According to r²SCAN+rVV10, a freestanding Hf0.5Zr0.5O2 membrane with (011) faces and 8 cation layers, derived from the monoclinic P21/c polymorph (Hf and Zr in alternate planes, at -1.5% biaxial strain, bare) (remark: not checked against measurements) has a ⟨d_bond⟩ in cation layer 1 from the higher-E_vac face of 2.069 Å, a ⟨d_bond⟩ in cation layer 2 from the higher-E_vac face of 2.110 Å, a ⟨d_bond⟩ in cation layer 3 from the higher-E_vac face of 2.130 Å, a ⟨d_bond⟩ in cation layer 4 from the higher-E_vac face of 2.128 Å, a ⟨d_bond⟩ in cation layer 5 from the higher-E_vac face of 2.128 Å and a ⟨d_bond⟩ in cation layer 6 from the higher-E_vac face of 2.130 Å.
According to r²SCAN+rVV10, an unsupported (001) nanosheet comprising 6 cationic layers of orthorhombic Pca21-HfO2 (polar axis c, with 2 × (O added as a peroxide) on each face per 26 Å² cell, faces named by its polarization as cut) (remark: not checked against measurements; the film left that phase as it relaxed, and what it became depends on the search) has an average bond length in cation layer 1 from the positive polar surface of 2.101 Å, an average bond length in cation layer 2 from the positive polar surface of 2.117 Å, an average bond length in cation layer 3 from the positive polar surface of 2.120 Å, an average bond length in cation layer 4 from the positive polar surface of 2.120 Å, an average bond length in cation layer 5 from the positive polar surface of 2.117 Å and an average bond length in cation layer 6 from the positive polar surface of 2.101 Å.
At the r²SCAN+rVV10 level, a freestanding ZrO2 membrane with (111) faces and 5 cation layers, derived from the monoclinic P21/c polymorph (with 1 × (O replaced by 2 F) on each face per 49 Å² cell) (remark: not checked against measurements) shows an average bond length in cation layer 1 from the surface (averaged over both surfaces) of 2.115 Å, an average bond length in cation layer 2 from the surface (averaged over both surfaces) of 2.143 Å and an average bond length in cation layer 3 from the surface (averaged over both surfaces) of 2.143 Å.